First-principles data

| Compound | Symmetry | Method | Result |
|---|---|---|---|
| orthorhombic CaYCo | Cmcm | r2SCAN meta-GGA | Co–Co nearest-neighbor distance 2.24 Å; nearest-neighbour bond length d(Y–Co) 2.86 Å; nearest-neighbour bond length d(Ca–Co) 3.52 Å |
| monoclinic Ga2Te2BrCl | Cm | r²SCAN+rVV10 | nearest-neighbour bond length d(Ga–Cl) 2.16 Å; nearest-neighbour bond length d(Ga–Br) 2.30 Å; nearest-neighbour bond length d(Ga–Te) 2.64 Å |
| triclinic Fr2Hg3Ge2S8 | P-1 | r²SCAN+rVV10 | nearest-neighbour bond length d(Ge–S) 2.21 Å; nearest-neighbour bond length d(Hg–S) 2.35 Å; nearest-neighbour bond length d(Fr–S) 3.60 Å |
| hexagonal Mg3IrIn3 | P63/mmc | r2SCAN meta-GGA | nearest-neighbour bond length d(Ir–In) 2.77 Å; nearest-neighbour bond length d(Mg–Ir) 2.77 Å |
| cubic La4CoIn12 | Im-3m | r2SCAN meta-GGA | nearest-neighbour bond length d(Co–In) 2.61 Å; In–In nearest-neighbor distance 3.22 Å; nearest-neighbour bond length d(La–In) 3.37 Å |
| rhombohedral RhAu6Zn12 | R-3m | r2SCAN meta-GGA | nearest-neighbour bond length d(Rh–Zn) 2.52 Å; nearest-neighbour bond length d(Au–Zn) 2.59 Å |
| La2Ni4PtAs3 | P-4m2 | r2SCAN meta-GGA | nearest-neighbour bond length d(Ni–As) 2.35 Å; nearest-neighbour bond length d(Ni–Pt) 2.46 Å; nearest-neighbour bond length d(La–Ni) 3.19 Å |
| tetragonal Tm2Pd2Pb | P4/mbm | r2SCAN meta-GGA | Pd–Pd nearest-neighbor distance 2.77 Å; nearest-neighbour bond length d(Tm–Pd) 2.85 Å; nearest-neighbour bond length d(Pd–Pb) 3.07 Å |
| triclinic C10H9BrN4OS | P-1 | r²SCAN+rVV10 | nearest-neighbour bond length d(C–S) 1.68 Å; nearest-neighbour bond length d(C–Br) 1.90 Å |
| rhombohedral La2FeAlO6 | R-3 | r²SCAN+U | nearest-neighbour bond length d(Al–O) 1.91 Å; nearest-neighbour bond length d(Fe–O) 2.01 Å; nearest-neighbour bond length d(La–O) 2.44 Å |
| Mo5Al | C2/m | r2SCAN meta-GGA | Mo–Mo nearest-neighbor distance 2.67 Å; nearest-neighbour bond length d(Mo–Al) 2.74 Å |
| hexagonal Nb4SiC2As | P-6m2 | r2SCAN meta-GGA | nearest-neighbour bond length d(Nb–C) 2.23 Å; nearest-neighbour bond length d(Nb–Si) 2.65 Å; nearest-neighbour bond length d(Nb–As) 2.66 Å |
| orthorhombic CsFeS2 | Immm | r²SCAN+rVV10 | nearest-neighbour bond length d(Fe–S) 2.22 Å; nearest-neighbour bond length d(Cs–S) 3.44 Å |
| VCoB | P-62m | r2SCAN meta-GGA | nearest-neighbour bond length d(Co–B) 2.06 Å; nearest-neighbour bond length d(V–B) 2.28 Å |
| tetragonal LaInSn6 | P4/mmm | r2SCAN meta-GGA | nearest-neighbour bond length d(In–Sn) 3.35 Å; nearest-neighbour bond length d(La–Sn) 3.35 Å; Sn–Sn nearest-neighbor distance 3.35 Å |
| orthorhombic Ti2S | Pnma | r2SCAN meta-GGA | nearest-neighbour bond length d(Ti–S) 2.40 Å |
| hexagonal Sc2Se | P63/mmc | r2SCAN meta-GGA | nearest-neighbour bond length d(Sc–Se) 2.74 Å |
| rhombohedral Cs2RbZrCl6 | R-3m | r²SCAN+rVV10 | nearest-neighbour bond length d(Zr–Cl) 2.54 Å; nearest-neighbour bond length d(Rb–Cl) 3.04 Å; nearest-neighbour bond length d(Cs–Cl) 3.77 Å |
| tetragonal Cs4Hg3F10 | I4/mmm | r2SCAN meta-GGA | nearest-neighbour bond length d(Hg–F) 2.25 Å; nearest-neighbour bond length d(Cs–F) 2.94 Å |
| trigonal Cm2SiAt2 | P-3m1 | r²SCAN+rVV10 | dNN(Cm–Si) 2.94 Å; dNN(Cm–At) 3.29 Å |
| Ru6ZnGa5 | Cmmm | r2SCAN meta-GGA | nearest-neighbour bond length d(Ru–Ga) 2.58 Å; nearest-neighbour bond length d(Ru–Zn) 2.61 Å |
| hexagonal Ba3OsN3 | P63/m | r2SCAN meta-GGA | nearest-neighbour bond length d(Os–N) 1.85 Å; nearest-neighbour bond length d(Ba–N) 2.87 Å |
| Y2Pt5Cu2Ga | P4/mbm | r2SCAN meta-GGA | nearest-neighbour bond length d(Pt–Cu) 2.50 Å; nearest-neighbour bond length d(Y–Cu) 2.66 Å; nearest-neighbour bond length d(Pt–Ga) 2.76 Å |
| Sr2Zn4Sn3Bi | P-4m2 | r2SCAN meta-GGA | nearest-neighbour bond length d(Zn–Sn) 2.60 Å; nearest-neighbour bond length d(Zn–Bi) 2.84 Å; nearest-neighbour bond length d(Sr–Zn) 3.55 Å |